the aqueous cleavage of the Si-N bond of Si(NHSiH3)2F-NHSiH3 (a cluster model of silicon nitride) by OH⁻ with N(CH3)4⁺, 3 further explicit waters, etchant at 1 mol/L, its parts already together, associative path by r2SCAN-D4/SMD//B3LYP-D4 (remark: this method missed its lab check; the change with temperature is unreliable; ωB97M-V's Si-N barriers are far below those from measured etch rates) => log10 of the Eyring rate per bond in s⁻¹ (80 °C, 1 mol/L of preassociated etchant) 6.6
gas-phase ligand exchange Ru(C2H5)Cp(CO)2 + SiCl4 → RuCpCl(CO)2 + SiCl3CH2CH3 by transition-state theory with Eckart tunneling on PBE0-D3(BJ)//ωB97X-D3(BJ) (remark: not checked against measurements; part of the path wasn't followed, so the barrier may be higher) => log10 of the rate constant in cm³ molecule⁻¹ s⁻¹ (100 °C, high-pressure limit) -35.3, log10 of the rate constant in cm³ molecule⁻¹ s⁻¹ (200 °C, high-pressure limit) -31.1, log10 of the rate constant in cm³ molecule⁻¹ s⁻¹ (300 °C, high-pressure limit) -28.4, log10 of the rate constant in cm³ molecule⁻¹ s⁻¹ (400 °C, high-pressure limit) -26.5
the aqueous conversion of [MoO2(C6H4O2)(OH)(H2O)]⁻ (distorted octahedral, singlet, ligand bound by 2 phenolic O) to [MoO2(C6H4O2)(OH)]⁻ (square pyramidal, singlet, ligand bound by 2 phenolic O), balanced by liquid water; ligand, in any protonation state: catecholate by PBE0-D3(BJ)/SMD//B3LYP-D4 with no outer waters (remark: not checked against measurements) => standard Gibbs energy change at 25 °C -13.4 kJ/mol
gaseous TiH2Cl⁺, triplet, rearranged, cation of: chlorodihydridotitanium by ωB97X-D3(BJ) => Hirshfeld charge on the Ti atom 0.92 e, Hirshfeld charge on each H atom 0.10 e, Hirshfeld charge on the Cl atom -0.12 e, Hirshfeld spin population on the Ti atom 1.90, Hirshfeld spin population on each H atom 0.03, Hirshfeld spin population on the Cl atom 0.04
the reaction CH4* → CH3* + H* on Si-terminated NbSi2(10-12) by r2SCAN+rVV10//rev-vdW-DF2 (remark: the same calculation in rev-vdW-DF2 missed its lab check; the surface itself rearranges) => activation barrier from the adsorbed reactant 0.99 eV, energy of the transition state relative to the gas-phase reactant 0.85 eV
SrTiO$_{3}$(001) (tetragonal phase, SrO termination, no adsorbates), etch step *OH + *OH → *O + H2O(g) (H2O forming from OH and a neighbouring OH; once the site has reacted with 2 HCl), cell area 1.21 nm² by ωB97M-V//r2SCAN+rVV10 (remark: not checked against measurements; a higher saddle may lie on the way; the initial surface may have a lower form; the saddle covers only a later part of the step) => activation barrier 0.51 eV, overall barrier (largest rise from any state to a later one, desorption included) 1.50 eV
monoclinic (P21/c) ZrO2 with Al on 6.25% of the cation sites and V on 6.25% of the cation sites, stress-free, one quasi-random Zr28Al2V2O64 cell by DFT-r2SCAN (remark: not checked against measurements) => mean optical permittivity 4.94
non-crystalline In$_{2}$O$_{3}$, In atom (bonded to 6 O at 2.11 to 2.25 Å) (the lower in coupling of 2 such), pristine structure from quench run 4 by HSE06 on r2SCAN geometries (remark: such values missed their lab check, which had only other elements; a learned potential made the glass) => quadrupole coupling C_Q of ¹¹⁵In 123 MHz
HfO2 (Pca21), vacancy of O next to interstitial H, in its lowest form at each charge by DFT-r2SCAN (remark: not checked against measurements) => relaxation volume (charge -1, Fermi level at the valence band top) 1.1 Å³, relaxation volume (charge -1, Fermi level at the conduction band bottom) -0.6 Å³, slope of the formation energy with tensile biaxial strain in the (001) plane (charge -1, Fermi level at the valence band top) -11 meV/%, slope of the formation energy with tensile strain under uniaxial stress along [100] (charge -1, Fermi level at the valence band top) 17 meV/%
scission of surface-bound Si(CH$_{3}$)(OH) into surface-bound CH$_{3}$ and SiOH on W(110) by harmonic transition-state theory on rev-vdW-DF2 (remark: this method missed its lab check on barriers) => log10 of the forward rate constant in s⁻¹ (200 °C) 7.1, log10 of the forward rate constant in s⁻¹ (300 °C) 8.2, log10 of the forward rate constant in s⁻¹ (400 °C) 8.9, log10 of the backward rate constant in s⁻¹ (300 °C, per site at unit coverages) 2.6
amorphous indium gallium zinc oxide (In:Ga:Zn = 5:1:6 in atomic ratio) with interstitial oxygen, at a site where it rests at charge 0 as a peroxide ion, with O bonded to In at 2.24 Å, In at 2.31 Å, Zn at 2.42 Å, and O bonded to In at 2.20 Å, In at 2.31 Å, In at 2.35 Å by DFT-r2SCAN (remark: a learned potential made the glass; not checked against measurements, and a related check on crystals missed; the RPA puts such levels lower in energy; one site in one model) => transition level below conduction band (0/-2) 0.53 eV
contact between the (110) face of body-centered cubic molybdenum and the (001) face of PtAl in the B20 structure, lower crystal first, 20:6 ratio of surface cells, max. strain 1%, 6° between close-packed directions of adjacent crystals by DFT-r2SCAN (remark: an idealized interface) => net Bader charge per area of the lower Mo 1.2 e/nm², net Bader charge per area of the upper PtAl -1.2 e/nm²
non-crystalline In–Ga–Zn oxide with [In]:[Ga]:[Zn] = 2:1:3, Zn atom (bonded to 5 O; 3.63 Å from the defect) at an O vacancy (charge +2; the missing O was bonded to 1 In, 1 Ga and 2 Zn; nearest metals Zn at 2.1 Å, Zn at 2.1 Å, In at 2.4 Å, Ga at 2.6 Å and In at 3.0 Å) by DFT-r2SCAN (remark: not checked against measurements; a learned potential made the glass; without the cell's charged background, about 0.2 eV higher per unit of positive charge; with the core hole its sign may differ) => initial-state Zn 1s binding-energy shift (relative to its element's mean in the defect-free film) -0.21 eV, initial-state Zn 1s binding-energy shift (relative to the same atom without the defect) -0.05 eV
bare Ru(0001) surface, reaction [C4H9S]* + SiH3(NiPr2) → NiPr2* + [C4H9S]SiH3 (SiH3(NiPr2) = (diisopropylamino)silane) at a full inhibitor layer of butanethiol (bound by BuSH → C4H9S* + ½ H2; 5.7 per nm²), less one molecule per cell,, 1.57 nm² surface unit cell, gas-phase pressure of 10 Pa by transition-state theory on rev-vdW-DF2//r2SCAN+rVV10 (remark: not checked against measurements; from a constrained structure, not a true saddle; the final products' energy is unknown; with estimated vibrations) => log10 of the net rate per site in s⁻¹, ignoring competing reactions (150 °C) -40.5, log10 of the net rate per site in s⁻¹, ignoring competing reactions (250 °C) -33.0, log10 of the net rate per site in s⁻¹, ignoring competing reactions (350 °C) -27.8
wurtzite Al0.67Sc0.33N with Ca on 4.17% of the cation sites and Si on 4.17% of the cation sites, stress-free, one quasi-random Al28Sc16Si2Ca2N48 cell by DFT (LDA) => static permittivity perpendicular to c (at fixed strain) 10.08, static permittivity along c (at fixed strain) 13.60
methylated amorphous SiO$_{2}$ with 2.8 Si-CH$_{3}$/nm² and 1.4 OH/nm² (model of SiOCH), reaction O-H* + Ru(EtCp)(dmpd) → O-Ru(EtCp)* + Hdmpd (Ru(EtCp)(dmpd) = (2,4-dimethylpentadienyl)(ethylcyclopentadienyl)ruthenium) at a full inhibitor layer of (dimethylamino)trimethylsilane (bound by SiMe3(NMe2) + H* → SiC3H9* + C2H7N; 0.7 per nm²), 1.45 nm² surface unit cell, gas-phase pressure of 10 Pa by transition-state theory on r2SCAN+rVV10 (remark: not checked against measurements; from a constrained structure, not a true saddle; one patch of a glass that a learned potential made; the slab may have a lower form; the top may be a constrained point on the way into the layer; with estimated vibrations) => log10 of the net rate per site in s⁻¹, ignoring competing reactions (150 °C) -16.2, log10 of the net rate per site in s⁻¹, ignoring competing reactions (250 °C) -12.5, log10 of the net rate per site in s⁻¹, ignoring competing reactions (350 °C) -10.5
VSi$_{2}$ (P6$_{2}$22), H$_\text{i}$ diffusion, w/o tunneling, ∥ [001] (fastest axis), P_H$_{2}$ = 1 bar, hypothetical dilute solid solution with no compound formed by PBEsol + harmonic transition-state theory on rescaled r2SCAN geometries and vibrations (remark: not checked against measurements) => log10 of the permeability in atoms/(m s) (100 °C) 3.7, log10 of the permeability in atoms/(m s) (400 °C) 10.5, log10 of the permeability in atoms/(m s) (800 °C) 13.6
gaseous RuO(OH), name: hydroxooxoruthenium by ωB97X-D3(BJ) (remark: a ground state's spin is unsure) => harmonic wavenumber (mode 1 of 6 in ascending order) 141 cm-1, harmonic wavenumber (mode 2 of 6 in ascending order) 416 cm-1, harmonic wavenumber (mode 3 of 6 in ascending order) 516 cm-1, harmonic wavenumber (mode 4 of 6 in ascending order) 742 cm-1, harmonic wavenumber (mode 5 of 6 in ascending order) 1101 cm-1, harmonic wavenumber (mode 6 of 6 in ascending order) 3957 cm-1
an isolated pair of neutral Ne and V atoms, lowest electronic state found by scalar-relativistic r2SCAN => highest occupied orbital energy (0.4 Å apart) -2.84 eV, highest occupied orbital energy (0.45 Å apart) -4.22 eV, highest occupied orbital energy (0.5 Å apart) -4.09 eV, highest occupied orbital energy (0.6 Å apart) -3.32 eV, highest occupied orbital energy (0.7 Å apart) -2.71 eV, highest occupied orbital energy (0.8 Å apart) -4.04 eV
otherwise H-passivated Si(001)-(2×1) surface, gain peak (mostly the symmetric Ge-H stretch of GeH3 bonded to Si) in the infrared difference spectrum (after less before, reacting groups only, field normal to the surface, 20 cm-1 line width) of the step Ge2H6(g) → GeH3* + GeH3* (at the two atoms of one dimer (bare Si and bare Si)), simulation cell of 2.4 nm² by r2SCAN+rVV10 (remark: the product may have lower forms) => harmonic wavenumber 2121 cm-1
H-passivated GaP(001) 2×2 surface, reaction GaCH3(g) → GaCH3* (adsorption of a growth species), one H on each dimer, 1.18 nm² cell by HSE06-D3(BJ)//r2SCAN+rVV10 (remark: not checked against measurements) => adsorption energy (negative if bound) -0.95 eV
non-crystalline In-Zn oxide of metal composition In:Zn = 1:3, O atom (bonded to 1 In and 3 Zn; 2.58 Å from the defect) at interstitial H (charge -1; as H on metal; nearest metals Zn at 1.8 Å, Zn at 1.9 Å, In at 2.1 Å, Zn at 2.9 Å and Zn at 3.0 Å) by DFT-r2SCAN (remark: not checked against measurements; a learned potential made the glass; usually not the lowest form at this charge; without the cell's charged background, about 0.2 eV higher per unit of positive charge; with the core hole its sign may differ) => initial-state O 1s binding-energy shift (relative to its element's mean in the defect-free film) -0.10 eV, initial-state O 1s binding-energy shift (relative to the same atom without the defect) -0.07 eV
a Ge dangling bond (backed by two Ge and one O) near the interface of Al2O3 on Ge(001), 0.8 Å into the Ge from interface 1, the upper (001) face of Ge against Al2O3 by DFT-r2SCAN (remark: one site in one model; shallow levels aren't counted) => stable charge across the gap of Ge -1 e
isolated neutral K–Cr atom pair, unrestricted formalism, lowest electronic state obtained by scalar-relativistic Hartree-Fock (remark: unlike r2SCAN's) => net number of unpaired spins (1.1 Å apart) 5, net number of unpaired spins (1.2 Å apart) 5, net number of unpaired spins (1.3 Å apart) 5, net number of unpaired spins (1.4 Å apart) 5